Computed values

A Se substitutional on O (Se_O) in bixbyite indium(III) oxide [Ia3̄, #206] (neutral) was studied in PBEsol (partly with r2SCAN force constants) + T-matrix (remark: not checked against measurements), where its resonance frequency for phonon scattering equals 1.9 THz.
Within r2SCAN+rVV10, a single Ru adatom on a (1×1) Cu bilayer on Ru(0001) (remark: the added element's arrangement is assumed) is found to have an adatom–Cu bond length (shortest) at the lowest-barrier diffusion transition state of 2.40 Å, a zTS − z_top(clean) for the lowest-barrier hop of 1.60 Å, an atoms-in-molecules (AIM) charge at the saddle point of the minimum-barrier hop of 0.03 e and an adatom spin moment magnitude (Hirshfeld) at the lowest-barrier hopping saddle point of 2.47 μ_B.
Cu on Ge's site in alpha-GeSe [Pnma] was studied in r2SCAN+rVV10, where its r_min(Cu–Se), charge state q = -1 equals 2.30 Å and its displacement of Cu from the lattice site in charge state -1 equals 1.01 Å.
Within HSE06, an O vacancy (charge +1; the missing O was bonded to 3 In and 1 Ga; nearest metals In at 2.1 Å, In at 2.2 Å, In at 2.3 Å, Ga at 2.3 Å and Ga at 3.3 Å) in InGaZnO₄ (amorphous) (remark: not checked against measurements; a learned potential made the glass; it may ionize in a larger cell) is found to have an energy with respect to the mean of the two adjacent charge states (positive means this state is never stable) of 0.31 eV.
antipolar orthorhombic Pbca ZrO₂ with a magnesium cation fraction of 3.12% and a compensating oxygen-vacancy concentration of 1.56% of O sites (clamped to the polar phase's (111) plane at 0% biaxial strain, in its own lowest orientation, one quasi-random Zr31MgO63 cell) was studied in r2SCAN+rVV10, where its average Bader charge of Mg equals 1.77 e, its average Bader charge of Zr equals 2.69 e and its average Bader charge of O equals -1.35 e.
N_O in amorphous In-Ga-Zn-O (In:Ga:Zn = 2:1:2) was studied in HSE06 (remark: a learned potential made the glass; not checked against measurements, and a related check on crystals missed), where its σ[ε(+1/-1)], site-to-site equals 0.25 eV and its standard deviation over sites of the (+1/-1) transition level above the valence band maximum equals 0.28 eV.
Within RPBE + transition-state theory with r2SCAN vibrations, a Ti interstitial (Tiᵢ) in TiSi₂ (titanium disilicide) [Fddd, #70] (with a the shortest axis and c the longest) (remark: the same calculation in r2SCAN missed its lab check on diffusion in compounds) is found to have a lg D of the migrating defect in the [100] direction (a axis), D in cm² s⁻¹, 300 °C of -9.8.
Within r2SCAN molecular dynamics, one impact of a neutral 25 eV Ar atom on Si(100)-(2×1), with one F on each dimer atom (incident along the normal, aimed at a point 0.1 Å from the highest atom, which is F, on a line that passes 0.11 Å from F 1.5 Å above the top and 0.60 Å from Si at the top, slab at 0 K, at the moment of the greatest force on the projectile) (remark: one trajectory, not a mean) is found to have a force felt by the impacting particle of 32.2 eV/Å, a distance between the projectile and the nearest F atom of 1.52 Å, a projectile depth below the topmost host atom (negative if above) of -2.70 Å and a projectile's kinetic energy of 7.23 eV.
Within r2SCAN+rVV10, tetragonal (P42/nmc) Hf0.5Zr0.5O2 with Ba on 3.12% of the cation sites and compensating vacancies on 1.56% of the O sites (clamped to the polar phase's (001) plane at +2% biaxial strain, in its own lowest orientation, one quasi-random Zr16Hf15BaO63 cell) (remark: the tetragonal cell is distorted, and is tetragonal only on average) is found to have a unit-cell volume per cation site of 35.13 Å^3 and a σin-plane, mean (+ tensile, − compressive) of 6.2 GPa.
the gas-phase reaction Sn(iPrCp)2 → Sn(iPrCp) + iPrCp was studied in a collision-limit estimate on ωB97M-V//PBE0-D3(BJ) (remark: not checked against measurements), where its log10 of the upper-bound first-order rate constant (s⁻¹) in the high-pressure limit at 200 °C equals -7.9, its log10 of the upper-bound first-order rate constant (s⁻¹) in the high-pressure limit at 300 °C equals -2.8 and its log10 of the upper-bound first-order rate constant (s⁻¹) in the high-pressure limit at 400 °C equals 0.8.
the gas-phase reaction Mo(MeCp)(CO)2(NO) + Si(NH2)4 → Mo(NH2)(CO)2(NO) + Si(NH2)3(cyclo[C(CH3)CHCHCHCH]) (second reactant: a molecular model of an amino group; surface modeled: silicon nitride) was studied in PW6B95-D3(BJ)//ωB97X-D3(BJ) (remark: not checked against measurements; another of the model's groups binds in the highest saddle, which may lie too low), where its TS enthalpy at 298 K relative to separated reactants (singlet pathway, step 2 of 2) equals 146.9 kJ mol⁻¹.
Within HSE06, a P interstitial (Pᵢ) in InP (indium(III) phosphide) (charge 0, spin 1/2, about Cs symmetry, nucleus: In with 4 P at 2.45 to 2.60 Å, 2.45 Å from the atom with the most spin) (remark: the isotropic part lacks core polarization) is found to have a ¹¹⁵In HFC tensor principal value closest to zero of -84.6 MHz, an intermediate-magnitude principal value of the ¹¹⁵In hyperfine tensor of -87.6 MHz and a principal ¹¹⁵In hyperfine coupling constant of largest magnitude of -100 MHz.